Gd3Co11Si4 (P6/mmm) was studied in PBE+U, where its cell volume per atom equals 13.9 Å3/atom.
Within PBE, MnCoPd3Ni3 (P-4m2) ((001) biaxial strain, ε = -0.5%) is found to have a magnetic moment per atom of 1.07 μB/atom.